Computed values

r2SCAN predicts that substitutional N at the O site in amorphous InGaZnO4 quenched at 3 K/ps (charge +1, as N bonded to an O, with O bonded to Ga at 1.87 Å, In at 2.58 Å, and N bonded to Ga at 1.99 Å, Zn at 2.03 Å, In at 2.18 Å) (remark: a learned potential made the glass) has an oxygen–nitrogen bond length of 1.496 angstrom, a highest harmonic vibrational frequency of the defect atoms (host fixed) of 842 cm⁻¹, a Bader partial charge on that oxygen of -0.87 e and a Bader partial charge on that nitrogen of -0.90 e.